Computed values

amorphous Ga-Zn oxide (Ga:Zn = 2:1), Zn atom (bonded to 5 O; to 6 O without the defect; 3.00 Å from the defect) at interstitial H (charge -1; as H on metal; nearest metals Ga at 1.7 Å, Zn at 1.8 Å, Ga at 2.2 Å, Zn at 3.0 Å and Ga at 3.1 Å); HSE06 on r2SCAN geometries (remark: such values missed their lab check; a learned potential made the glass; usually not the lowest form at this charge); zinc-67 quadrupolar coupling C_Q: 19.8 MHz
reaction Ru(C6H6)(tmm)* → Ru(CH2C(CH)CH2)(C6H6)* + H* on Ru(0001) precovered with 7.5 NH per nm², 1.59 nm² cell, tmm: trimethylenemethane; harmonic transition-state theory on r2SCAN+rVV10//rev-vdW-DF2 (remark: the same calculation in rev-vdW-DF2 missed its lab check on clean surfaces' barriers; the layer has a lower arrangement that the search missed; may be too fast, as any rise to the separated fragments isn't counted); 200 °C forward rate constant, log10(k/s⁻¹): 5.3; 300 °C forward rate constant, log10(k/s⁻¹): 6.6; 400 °C forward rate constant, log10(k/s⁻¹): 7.5
gas-phase ligand exchange Nb(N(CH$_3$)$_2$)5 + Si$_2$H$_6$ → NbH(N(CH$_3$)$_2$)4 + CH$_3$N(CH$_3$)SiH$_2$SiH$_3$; transition-state theory with Eckart tunneling on PW6B95-D3(BJ)//ωB97X-D3(BJ) (remark: not checked against measurements); common logarithm of the high-pressure limiting rate coefficient in cm³ molecule⁻¹ s⁻¹ at 100 °C: -22.1; common logarithm of the high-pressure limiting rate coefficient in cm³ molecule⁻¹ s⁻¹ at 200 °C: -20.9; common logarithm of the high-pressure limiting rate coefficient in cm³ molecule⁻¹ s⁻¹ at 300 °C: -20.1; common logarithm of the high-pressure limiting rate coefficient in cm³ molecule⁻¹ s⁻¹ at 400 °C: -19.5
anatase cell of 16 TiO$_2$ units in which neodymium replaces 1 of the titanium atoms and fluorine replaces 1 of the oxygen atoms, lowest-energy configuration found, zero stress, space group P1; HSE06 on r2SCAN+rVV10 geometries (remark: not checked against measurements; 4f levels left out); theoretical bandgap: 3.7 eV
a-In–Ga–Zn–O with cation ratio In:Ga:Zn = 1:2:1, O atom (bonded to 2 Ga and 1 Zn; to 3 Ga and 1 Zn without the defect; 2.82 Å from the defect) at an O vacancy (charge 0; the missing O was bonded to 1 In and 2 Ga; nearest metals Ga at 1.5 Å, Ga at 1.6 Å, In at 2.3 Å, Zn at 2.9 Å and Zn at 2.9 Å); HSE06 on r2SCAN geometries (remark: such values missed their lab check; a learned potential made the glass); ¹⁷O QCC (C_Q): 3.90 MHz
NH$_3$* → NH$_2$* + H* on Mo(321) already carrying 3.6 × 10¹⁴ N(CH$_3$)$_2$/cm², 1.11 nm² of surface per periodic cell; RPBE//rev-vdW-DF2 (remark: not checked against measurements); reaction energy with each species adsorbed separately: -1.15 eV
anatase titanium dioxide, vanadium at the Ti position, charge -1, spin 1, about C2v symmetry, nucleus: O with 1 V at 1.93 Å and 2 Ti at 1.94 to 1.95 Å, 1.93 Å from the atom with the most spin; r2SCAN on HSE06 geometries; ¹⁷O quadrupolar coupling constant C$_Q$: -0.45 MHz; Voronoi atomic spin population ρ: -0.011 electrons
gas-phase silylation Ir(acac)(CO)2 + Si2Cl6 → Ir(SiCl3)(CO)2 + SiCl3OC(CH3)(CHC(CH3)(O)), acac: acetylacetonate; transition-state theory with Eckart tunneling on ωB97M-V//ωB97X-D3(BJ) (remark: not checked against measurements; part of the path wasn't followed, so the barrier may be higher; the pair may be trapped as a complex); log10 of the per-collision reaction probability at 100 °C in the high-pressure limit: -21.6; log10 of the per-collision reaction probability at 200 °C in the high-pressure limit: -18.3; log10 of the per-collision reaction probability at 300 °C in the high-pressure limit: -16.2; log10 of the per-collision reaction probability at 400 °C in the high-pressure limit: -14.7
Ti2AlC (space group P63/mmc), cleavage on the (11-20) plane, MAX-phase structure, cut between atomic planes 1.53 Å apart, with Ti, Al and C outermost on both sides; RPBE on rescaled r2SCAN geometries (remark: not checked against measurements; may depend on the slab's thickness); relaxed work of separation W$_{sep}$ in the 1×1 surface cell (both surfaces combined): 4.43 J/m2
amorphous Ga-Zn oxide (Ga:Zn = 1:1), O atom (bonded to 2 Ga and 1 Zn at 1.84 to 1.96 Å), defect-free, quenched sample 3; LAK on r2SCAN geometries (remark: such values missed their lab check; a learned potential made the glass); ¹⁷O QCC (C_Q): 4.62 MHz
amorphous In2O3, O atom (bonded to 4 In; 3.20 Å from the defect) at interstitial H (charge -1; as a hydroxyl; nearest metals In at 2.5 Å, In at 2.6 Å, In at 2.6 Å, In at 2.7 Å and In at 3.0 Å); r2SCAN meta-GGA (remark: not checked against measurements; a learned potential made the glass; it may ionize in a larger cell; metals trap two of the electrons, and in HSE06 such forms are almost never as stable as charge +1; includes a lasting rearrangement of the glass; without the cell's charged background, about 0.2 eV higher per unit of positive charge; with the core hole its sign may differ); O 1s BE shift (initial state only) vs. mean O BE of the defect-free film: 0.15 eV; ΔE$_B$(O 1s, initial state) with respect to the same site in the defect-free cell: -0.33 eV
α-alumina, Zn at the Al position adjacent to interstitial H (Zn$_\text{Al}$–H$_\text{i}$), spin-polarized, total moment 0 μB at charge state 0 and 1 μB at charge state -1, not the lowest-energy structure but a metastable one at charge state 0; HISS (remark: one charge is never the lowest (negative U)); ΔQ (0/-1): 2.66 amu^½ Å; largest atom displacement on changing charge state, 0/-1: 1.01 Å
Si(100)-(2×1) with every dimer capped by one NH$_2$ and one H, the NH$_2$ groups aligned on one side of the row, Si atom (in SiH3; bonded to 3 H, and to Si of the surface) of reacted Si2H6 (split into H5NSi (with NH2 from the slab, with no bond to the surface) and SiH3 (on Si)), surface coverage 0.85 nm⁻²; PBEsol ΔSCF on r2SCAN+rVV10 geometries (remark: not checked against measurements; other products may be lower); Si 2p3/2 CLS vs. the Si site with 3 H and one Si as bonded neighbors in gas-phase Si$_2$H$_6$: -2.40 eV
atomic C on the stepped Rh(211) surface, 1.4 C atoms/nm², most stable site; rev-vdW-DF2 (remark: this method missed its lab check on pure metals); C adatom binding energy (gas reference: CH$_4$ − 2 H$_2$, exothermic negative): 0.90 eV
Cu diffusion along the coincidence interface of Ru(0001) with Ti(0001), 16:13 lattice match, 13.9° rotation, strains of 2.2% and 2.2% in Ti; r2SCAN meta-GGA (remark: this method missed its lab check; an idealized interface); excess energy of Cu on a substitutional site over the most favorable Cu configuration there: 0.00 eV
wurtzite GaN (space group P63mc), B on Ga's site next to a vacancy of Ga, charge -2, C1 symmetry, local vibrational mode: the 4th highest of 5 found about its light atoms, in a phonon gap; r2SCAN meta-GGA (remark: its lab check passed, but had no case like this; the defect has a further local mode, which wasn't calculated); ¹¹B→¹⁰B isotope shift of the harmonic frequency for the defect's B atom: 4.5 1/cm
monoclinic HfO2 (space group P21/c), Sc on Hf's site next to a vacancy of O, charge +2, spin 1/2, on the O site with 3 Hf at a mean 2.08 Å, about C1 symmetry, nucleus: Hf with 7 O at 2.04 to 2.31 Å, 2.31 Å from the atom with the most spin; PBEsol on HSE06 geometries (remark: the isotropic part lacks core polarization); ¹⁷⁷Hf isotropic hyperfine parameter a$_{iso}$: -12.1 MHz; ¹⁷⁷Hf dipolar HFC A$_{dip}$ (A∥ = A$_{iso}$ + 2A_dip): -0.42 MHz
hydroxylated hexagonal La$_2$O$_3$(0001) (10.0 OH/nm²), F atom (bonded to La of the surface; accepting 3 H bonds from O) of reacted HF (split into F (on La) and H (on O)), surface coverage 0.83 nm⁻²; HSE06 ΔSCF on r2SCAN+rVV10 geometries (remark: not checked against measurements; one of several forms of this termination; the surface is metastable, as it has a lower form; other products may be lower; a little less sure, as it converged slowly); F 1s binding energy shift relative to F bonded to H in gas-phase HF: -7.20 eV
carbon (C) (space group Fd$\bar{3}$m), substitutional W dopant (W$_\text{C}$), spin-polarized, total moment 1 μB at charge state -1 and 0 μB at charge state -2, not the lowest-energy structure but a metastable one at charge state -1; DD-r2SCAN (remark: from an extrapolated curve; such barriers missed their lab check, and real ones can be far lower); classical e⁻ capture barrier (CCD curve crossing, q$_{initial}$ = -1): 1.73 eV
reaction Ru(tmm)(CO)3* → Ru(CH2C(CH)CH2)(CO)3* + H* on Al/Ru-terminated RuAl(110), tmm: trimethylenemethane; r2SCAN+rVV10//rev-vdW-DF2 (remark: this method puts whole depositions too far uphill; a pose with a barely broken bond is lower; a ligand is bound by another atom than usual; the slab's lower magnetic state isn't used); reaction energy with each species adsorbed separately: -1.90 eV
hafnium-doped P6₃mc GaN with 1.39% substitution on the gallium sublattice (6.1×10²⁰ dopant atoms/cm³), periodically repeated neutral dopants, lattice constants fixed at the undoped r2SCAN values, no SOC; r2SCAN meta-GGA (remark: the same calculation in HSE06 missed its lab check); optical effective mass for E ∥ c (pure host, rigid bands, equal electron count): 0.343 m0; in-plane (⊥ c) electron optical mass for the rigid-band host at equal carrier concentration: 0.386 m0
H diffusion along the coincidence interface of Ru(0001) with Al-terminated α-Al2O3(0001), surface cell ratio 3:1, misorientation 30°, ε1 = -1.6% and ε2 = -1.6% in Al$_2$O$_3$; r2SCAN meta-GGA (remark: this method missed its lab check; an idealized interface; some host atoms leave their sites in the lowest form; the cell's two interfaces act on each other across the thin layer); relative energy of interstitial H, referenced to the most stable H state there: 0.00 eV
β-Si$_3$N$_4$(0001) functionalized with NH$_2$ at 6.0/nm² and NH at 6.0/nm², loss peak (mostly the antisymmetric N-H stretch of weakly hydrogen-bonded NH2 bonded to Hf and Si) in the infrared difference spectrum (after less before, reacting groups only, field normal to the surface, 20 cm-1 line width) of the step N-HfCl(NH2)2* + NH3 → N-Hf(NH2)3* + HCl (earlier: HfCl4 binds at N-H and loses Cl as HCl, then NH3 replaces the grafted group's Cl with NH2, releasing HCl (twice)), cell covering 1.5 square nanometres; r2SCAN+rVV10 (remark: such values missed their lab check in r2SCAN+rVV10; the product may have lower forms); ω$_{harm}$: 3521 1/cm
4H-silicon carbide (space group P6$_3$mc), Si-on-C antisite defect adjacent to vanadium at the Si position, 4H phase, defect charge 0, point group Cs but approximately C3v; PBEsol at r2SCAN's lattice; mean separation of the defect's silicon atom from 3 neighbouring silicon atoms: 2.198 Å